DFT results

r2SCAN gives Hf substituting for Zr in ZrCu2Ga [P63/mmc] (1 in 8) a density of states within about 0.4 eV of the Fermi level of 0.403 states/eV per atom.